* Ru substituting for Al at the (211) twin boundary in θ-CuAl2, substituting on the most open Al site, one solute atom per 0.74 nm²: DFT (r2SCAN) (remark: not checked against measurements) E_seg relative to a substitutional site in bulk CuAl2 (negative if bound) -0.48 eV